We ran DFT-r2SCAN on wurtzite GaN with Li on 16.7% of the cation sites and Ta on 16.7% of the cation sites (stress-free, one quasi-random Ga32Li8Ta8N48 cell, lowest unconstrained path found for polarization reversal in 48 formula units) (remark: not checked against measurements) and found that its polarization switching barrier is 62.4 meV per formula unit. When ZrO<sub>2</sub> in the polar orthorhombic phase (space group Pca2_1, No. 29) with uncompensated V_O on 1.56% of O sites ((001) film at +2% biaxial strain, Zr32O63 cell, uniform polarization reversal with oxygen crossing the cation planes, through Pbcm) is calculated with HSE06 on r2SCAN+rVV10 geometries (remark: not checked against measurements), the polarization switching barrier is 166.0 meV per formula unit. We ran r2SCAN+rVV10 on In-doped wurtzite GaN with In on 16.7% of cation sites ((0001) film at -2% biaxial strain, one quasi-random Ga40In8N48 cell, lowest unconstrained path found for polarization reversal in 48 formula units) (remark: not checked against measurements) and found that its polarization switching barrier is 128.9 meV per formula unit. When polar orthorhombic (Pca21) HfO2 with Y on 6.25% of the cation sites and Ta on 6.25% of the cation sites ((001) film at 0% biaxial strain, one quasi-random Hf28Y2Ta2O64 cell, lowest unconstrained path found for polarization reversal in 32 formula units) is calculated with r2SCAN+rVV10 (remark: not checked against measurements), the polarization switching barrier is 37.7 meV per formula unit.